compound & system & method & remark & E_TS relative to the separated reactants [eV] \\
\hline
non-crystalline HfO2 with 6.7 surface OH groups per square nanometer & reaction O-H* + Hf(OtBu)4 → O-Hf(OtBu)3* + tBuOH (Hf(OtBu)4 = tetrakis(tert-butoxo)hafnium) at a full inhibitor layer of (dimethylamino)trimethylsilane (bound by SiMe3(NMe2) + H* → SiC3H9* + C2H7N; 2.5 per nm²), 1.19 nm² supercell & rev-vdW-DF2//r²SCAN+rVV10 & not checked against measurements; a surface atom is drawn up, over an unknown barrier; an unconfirmed saddle; one patch of a glass that a learned potential made; the top may be a constrained point on the way into the layer & 0.75 \\